First-principles data

According to PET-OMat, harmonic (on a structure that the potential relaxed and DFT didn't), CoO<sub>6</sub>Te<sub>2</sub>Zn (P2<sub>1</sub>/c, No. 14) has a lowest Γ-point optical phonon frequency from a machine-learned potential (negative if imaginary) of 54 cm-1, a ML-potential frequency of the top Gamma-point phonon excluding the LO shift of 666 cm-1, a lowest vibrational wavenumber among modes that double the unit cell (machine-learned force field, negative when imaginary) of 40 cm-1, a MLIP minimum phonon frequency ω<sub>min</sub> (negative if imaginary, otherwise 0) of 0 cm-1, a maximum phonon frequency (machine-learning potential) of 686 cm-1 and a ⟨ω<sub>ph</sub>⟩ (ML potential) of 292 cm-1.

According to PBEsol, Reuss's bound at 300 K, Ni<sub>5</sub>PtTi<sub>2</sub> (Cmcm, No. 63) has a PBEsol Reuss bulk modulus K<sub>R</sub> at room temperature of 215 GPa.